First-principles data

Compound, Method, Shortest C–Mo bond length between adsorbate and surface [Å], Longest carbon-hydrogen bond length in the adsorbate [Å], C-C bond length of the adsorbed species [Å]
C2H6 adsorbed on Mo(321), rev-vdW-DF2, 2.70, 1.12, 1.52